Simulation summary

Crystal  Space group  System  Method  Remark  Result
low-density amorphous InGaZnO4 (4.75 g/cm³)  -  Ga atom (with a share of the trapped electrons; neighbours O at 1.84, 1.87 and 1.90 Å; nearest metal In at 2.61 Å; 1.88 Å from the defect) at an O vacancy (charge 0; the missing O was bonded to 2 In and 1 Ga; nearest metals In at 1.5 Å, Ga at 1.9 Å, Zn at 3.0 Å, In at 3.1 Å and Ga at 3.4 Å)  HSE06 ΔSCF on r2SCAN geometries  not checked against measurements; a learned potential made the glass; includes a lasting rearrangement of the glass  Ga 2p XPS binding energy shift vs. the mean over Ga atoms in the defect-free film -0.55 eV
β-Ga2O3  #12  H_i–H_i pair, charge 0, atom: Ga with 6 O at 1.93 to 2.05 Å, 2.4 Å from the defect  r2SCAN ΔSCF  such values missed their lab check, which had only other elements  Ga 2p BE shift referenced to the same crystallographic site in the pristine host 0.07 eV; Ga 2p XPS chemical shift vs. the mean of all gallium sites in the defect-free crystal 0.03 eV; initial-state contribution to the Ga 2p core-level shift relative to the same site in the perfect crystal 0.09 eV; final-state contribution to the Ga 2p core-level shift relative to the same site in the perfect crystal -0.02 eV
amorphous In-Ga-Zn oxide (In:Ga:Zn = 2:3:1)  -  Ga atom (neighbours O at 1.79, 1.82, 1.88 and 1.96 Å; nearest metal In at 2.93 Å; 3.06 Å from the defect) at an O vacancy (charge +2; the missing O was bonded to 1 In, 1 Ga and 1 Zn; nearest metals In at 2.8 Å, Zn at 2.9 Å, Ga at 3.1 Å, In at 3.3 Å and Ga at 3.5 Å)  HSE06 ΔSCF on r2SCAN geometries  not checked against measurements; a learned potential made the glass; includes a lasting rearrangement of the glass; without the cell's charged background, about 0.2 eV higher per unit of positive charge  Ga 2p XPS binding energy shift vs. the mean over Ga atoms in the defect-free film 0.51 eV
amorphous mixed oxide of indium, gallium and zinc in the atomic proportions 2:1:2  -  Ga atom (with a share of the trapped electrons; neighbours O at 1.90, 1.93, 1.93 and 2.11 Å; nearest metal Zn at 2.52 Å; 1.67 Å from the defect) at an O vacancy (charge 0; the missing O was bonded to 1 In, 1 Ga and 2 Zn; nearest metals Zn at 1.5 Å, Ga at 1.7 Å, In at 1.9 Å, Zn at 2.6 Å and Zn at 3.6 Å)  r2SCAN ΔSCF  not checked against measurements; a learned potential made the glass  Ga 2p XPS binding energy shift vs. the mean over Ga atoms in the defect-free film -0.22 eV
amorphous mixed oxide of indium, gallium and zinc in the atomic proportions 5:1:3  -  Ga atom (neighbours O at 1.82, 1.83, 1.83 and 1.89 Å; nearest metal In at 3.00 Å), defect-free, quenched sample 3  r2SCAN ΔSCF  not checked against measurements; a learned potential made the glass  Ga 2p XPS binding energy shift vs. the mean over Ga atoms in the defect-free film -0.25 eV
amorphous mixed oxide of indium, gallium and zinc in the atomic proportions 5:1:6  -  Ga atom (neighbours O at 1.85, 1.86 and 1.87 Å; H at 1.63 Å; nearest metal In at 3.02 Å; 1.63 Å from the defect) at an O vacancy holding one H (charge +1; as H on metal; the missing O was bonded to 1 In, 1 Ga and 1 Zn; nearest metals Zn at 1.8 Å, Ga at 2.0 Å, In at 2.7 Å, Zn at 3.3 Å and Zn at 3.4 Å)  HSE06 ΔSCF on r2SCAN geometries  not checked against measurements; a learned potential made the glass; without the cell's charged background, about 0.2 eV higher per unit of positive charge  Ga 2p XPS binding energy shift vs. the mean over Ga atoms in the defect-free film 0.16 eV
amorphous-Al2O3/β-Ga2O3(-201) stack  -  Ga atom (bonded to 6 O at 1.91 to 2.22 Å; 0.1 Å into the β-Ga2O3 from the interface) in a stack  PBEsol ΔSCF on HSE06 geometries  atoms' shifts narrowly missed their lab check; one small model of the interface; the glass has partly ordered  Ga 2p core-level shift relative to the mean binding energy inside the β-Ga2O3 -0.29 eV; initial-state part of the Ga 2p shift (relative to the mean line inside the β-Ga2O3) -0.35 eV; final-state (screening) part of the Ga 2p shift (relative to the mean line inside the β-Ga2O3) 0.06 eV
zinc blende GaAs  -  O_As–Si_As pair, charge 0, atom: Ga with 1 Si at 2.34 Å and 2 As at 2.41 to 2.42 Å, 2.3 Å from the defect  r2SCAN ΔSCF  such values missed their lab check, which had only other elements; one k-point can split like atoms by about 0.3 eV  EB(Ga 2p) − EB(Ga 2p, perfect crystal) 0.11 eV; initial-state term of ΔEB(Ga 2p) (defective minus perfect crystal) 0.20 eV; core-hole screening component of the gallium 2p XPS chemical shift vs. the defect-free crystal -0.09 eV
α-Al2O3  R-3c  Ga on Al's site next to interstitial H, charge +1, atom: Ga with 6 O at 1.86 to 2.28 Å, part of the defect  r2SCAN ΔSCF  such values missed their lab check, which had only other elements  Ga 2p binding energy minus that of gallium substituting for aluminum in charge state 0 0.70 eV; initial-state contribution to the Ga 2p core-level shift relative to substitutional Ga on the Al site in charge state 0 0.71 eV; Ga 2p XPS shift due to final-state effects (referenced to gallium substituting for aluminum in the 0 charge state) -0.01 eV
Al2O3 on In0.5Ga0.5As(110)  -  Ga atom (bonded to 3 As at 2.43 to 2.46 Å; 0.0 Å from the defect's centre; 1.3 Å into the In0.5Ga0.5As from the interface) at a Ga dangling bond (backed by three As) (charge +1; 1.3 Å into the In0.5Ga0.5As from the interface) in a stack  r2SCAN ΔSCF on HSE06 geometries  atoms' shifts narrowly missed their lab check; one small model of the interface; the alloy is an ordered stand-in  Ga 2p binding energy shift referenced to the average in the interior of defect-free In0.5Ga0.5As 0.63 eV
amorphous In-Ga oxide (In:Ga = 2:1)  -  Ga atom (neighbours O at 1.83, 1.87 and 1.88 Å; H at 1.54 Å; nearest metal In at 3.22 Å; 1.54 Å from the defect) at interstitial H (charge -1; as H on metal; nearest metals Ga at 1.5 Å, Ga at 2.6 Å, Ga at 2.9 Å, In at 2.9 Å and In at 3.3 Å)  r2SCAN ΔSCF  not checked against measurements; a learned potential made the glass; usually not the lowest form at this charge; includes a lasting rearrangement of the glass; without the cell's charged background, about 0.2 eV higher per unit of positive charge  Ga 2p XPS binding energy shift vs. the mean over Ga atoms in the defect-free film -0.63 eV
amorphous mixed oxide of indium, gallium and zinc in the atomic proportions 4:2:3  -  Ga atom (neighbours O at 1.83, 1.94, 1.95, 1.98 and 2.01 Å; nearest metal Zn at 3.07 Å), defect-free, quenched sample 5  LAK ΔSCF on r2SCAN geometries  not checked against measurements; a learned potential made the glass  Ga 2p XPS binding energy shift vs. the mean over Ga atoms in the defect-free film 0.32 eV
amorphous mixed oxide of indium, gallium and zinc in the atomic proportions 1:2:1  -  Ga atom (neighbours O at 1.81, 1.86 and 1.88 Å; H at 1.58 Å; nearest metal In at 3.04 Å; 1.58 Å from the defect) at an O vacancy holding one H (charge -1; as H on metal; the missing O was bonded to 1 In and 2 Ga; nearest metals Ga at 1.9 Å, In at 2.5 Å, Ga at 2.7 Å, In at 3.0 Å and In at 3.6 Å)  r2SCAN ΔSCF  not checked against measurements; a learned potential made the glass; metals trap two of the electrons, and in HSE06 such forms are almost never as stable as charge +1; includes a lasting rearrangement of the glass; without the cell's charged background, about 0.2 eV higher per unit of positive charge  Ga 2p XPS binding energy shift vs. the mean over Ga atoms in the defect-free film -0.27 eV
CuAu-I ordered In0.5Ga0.5As  -  Zr_Ga, In and Ga in alternate (001) planes (the real alloy is mostly random), charge +1, atom: Ga with 4 As at 2.45 to 2.49 Å, 4.2 Å from the defect  HSE06 ΔSCF on r2SCAN geometries  such values missed their lab check, which had only other elements; one k-point can split like atoms by about 0.3 eV  EB(Ga 2p) − EB(Ga 2p, perfect crystal) 0.24 eV
amorphous mixed oxide of indium, gallium and zinc in the atomic proportions 2:1:3  -  Ga atom (with a share of the trapped electrons; neighbours O at 1.89, 1.93 and 1.96 Å; nearest metal In at 2.83 Å; 1.55 Å from the defect) at an O vacancy (charge 0; the missing O was bonded to 1 In, 2 Ga and 1 Zn; nearest metals Ga at 1.5 Å, In at 1.9 Å, Zn at 2.0 Å, Ga at 2.4 Å and In at 3.2 Å)  HSE06 ΔSCF on r2SCAN geometries  not checked against measurements; a learned potential made the glass  Ga 2p XPS binding energy shift vs. the mean over Ga atoms in the defect-free film -0.54 eV
SiO2/GaN system (polar GaN orientations)  -  Ga atom (bonded to 1 H at 1.53 Å and 3 N at 1.96 to 1.99 Å; 0.7 Å into the GaN from the interface at the Ga face (0001) of GaN) in a stack  PBEsol ΔSCF on HSE06 geometries  atoms' shifts narrowly missed their lab check; one small model of the interface  gallium 2p binding energy minus its average over the interior of the GaN -0.42 eV; gallium 2p binding energy shift excluding final-state effects, measured from the average line inside the GaN -0.46 eV; electronic relaxation contribution to the Ga 2p BE shift from the average over interior gallium atoms of the GaN 0.04 eV
amorphous Ga-Zn oxide (Ga:Zn = 1:5)  -  Ga atom (neighbours O at 1.78, 1.81 and 1.89 Å; H at 1.66 Å; nearest metal Zn at 2.82 Å; 1.66 Å from the defect) at an O vacancy holding two H (charge 0; as two H on metals; the missing O was bonded to 2 Ga and 1 Zn; nearest metals Ga at 1.7 Å, Zn at 1.9 Å, Ga at 2.9 Å, Zn at 3.4 Å and Zn at 3.6 Å)  LAK ΔSCF on r2SCAN geometries  not checked against measurements; a learned potential made the glass; includes a lasting rearrangement of the glass  Ga 2p XPS binding energy shift vs. the mean over Ga atoms in the defect-free film -0.12 eV
a-In-Ga-O (cation ratio In:Ga = 1:5)  -  Ga atom (neighbours O at 1.92, 1.95, 1.97, 1.99, 2.10 and 2.32 Å; nearest metal Ga at 3.13 Å), defect-free, quenched sample 2  r2SCAN ΔSCF  not checked against measurements; a learned potential made the glass  Ga 2p XPS binding energy shift vs. the mean over Ga atoms in the defect-free film 0.30 eV
amorphous mixed oxide of indium, gallium and zinc in the atomic proportions 10:1:1  -  Ga atom (neighbours O at 1.86, 1.87, 1.90, 2.00 and 2.12 Å; nearest metal In at 3.05 Å), defect-free, quenched sample 1  r2SCAN ΔSCF  not checked against measurements; a learned potential made the glass  Ga 2p XPS binding energy shift vs. the mean over Ga atoms in the defect-free film -0.02 eV
a-In-Ga-O (cation ratio In:Ga = 1:1)  -  Ga atom (neighbours O at 1.81, 1.85 and 1.91 Å; H at 1.60 Å; nearest metal Ga at 2.89 Å; 1.6 Å from the defect) at an O vacancy holding one H (charge +1; as H on metal; the missing O was bonded to 1 In and 2 Ga; nearest metals Ga at 1.8 Å, In at 2.0 Å, Ga at 2.7 Å, Ga at 3.0 Å and In at 3.2 Å)  HSE06 ΔSCF on r2SCAN geometries  not checked against measurements; a learned potential made the glass; without the cell's charged background, about 0.2 eV higher per unit of positive charge  Ga 2p XPS binding energy shift vs. the mean over Ga atoms in the defect-free film -0.29 eV
amorphous mixed oxide of indium, gallium and zinc in the atomic proportions 3:1:2  -  Ga atom (neighbours O at 1.87, 1.90, 1.93, 1.95 and 2.11 Å; nearest metal Zn at 3.03 Å), defect-free, quenched sample 1  r2SCAN ΔSCF  not checked against measurements; a learned potential made the glass  Ga 2p XPS binding energy shift vs. the mean over Ga atoms in the defect-free film -0.22 eV
a-Ga-Zn-O (cation ratio Ga:Zn = 5:1)  -  Ga atom (neighbours O at 1.94, 1.94, 1.97 and 2.11 Å; H at 1.55 Å; nearest metal Ga at 2.88 Å; 1.55 Å from the defect) at interstitial H (charge -1; as H on metal; nearest metals Ga at 1.6 Å, Ga at 2.4 Å, Ga at 2.9 Å, Ga at 3.0 Å and Zn at 3.1 Å)  HSE06 ΔSCF on r2SCAN geometries  not checked against measurements; a learned potential made the glass; usually not the lowest form at this charge; without the cell's charged background, about 0.2 eV higher per unit of positive charge  Ga 2p XPS binding energy shift vs. the mean over Ga atoms in the defect-free film -0.31 eV
amorphous mixed oxide of indium, gallium and zinc in the atomic proportions 1:1:2  -  Ga atom (with a share of the trapped electrons; neighbours O at 1.88, 1.88 and 1.93 Å; nearest metal Ga at 2.68 Å; 1.57 Å from the defect) at an O vacancy (charge 0; the missing O was bonded to 2 Ga and 1 Zn; nearest metals Ga at 1.6 Å, Ga at 1.6 Å, Zn at 2.4 Å, Zn at 3.2 Å and Zn at 3.6 Å)  r2SCAN ΔSCF  not checked against measurements; a learned potential made the glass  Ga 2p XPS binding energy shift vs. the mean over Ga atoms in the defect-free film -0.35 eV
a-Ga-Zn-O (cation ratio Ga:Zn = 2:1)  -  metal with a share of the trapped electrons at an O vacancy (charge 0)  LAK ΔSCF on r2SCAN geometries  not checked against measurements; a learned potential made the glass; some sites include a lasting rearrangement of the glass  Ga 2p BE shift vs. the defect-free film's Ga mean (average of 11 Ga sites) -0.61 eV; minimum Ga 2p core-level shift (CLS) across 11 Ga sites, referenced to the mean Ga binding energy in the defect-free film -1.38 eV; Ga 2p BE shift vs. the defect-free film's Ga mean (highest of 11 sites occupied by Ga) -0.14 eV; 1σ width of the Ga 2p core-level shift (CLS) distribution for the 11 sites where that species is Ga 0.44 eV; Ga 2p BE shift vs. the defect-free film's Ga mean (average of the 8 sites with 3 O as bonded neighbors) -0.48 eV; Ga 2p BE shift vs. the defect-free film's Ga mean (average of the 3 sites with 4 O as bonded neighbors) -0.95 eV